- Cd$_3$Sn$_5$O$_8$ in Cm, at the lattice parameters of Sn$_5$Ge$_3$O$_8$: rVV10 mean NN distance 2.190 Å, avg. NN distance at the Cd site (2 neighbors) 2.264 Å
- CrNbO4 in Cmmm: DFT-PBE lattice parameter along the a axis 6.514 Å, cell length b 6.630 Å, lattice parameter c 3.056 Å, ρ$_{calc}$ 5.257 g/cc, mean NN distance 1.993 Å, d$_{min}$(Nb–first shell) 1.986 Å